First-principles data

formula  theory  remark  energy of formation from NH3(g) and H2(g) [eV]
NH2NH adsorbed on Ni(111)  r2SCAN+rVV10//rev-vdW-DF2  the same calculation in rev-vdW-DF2 missed its lab check  0.55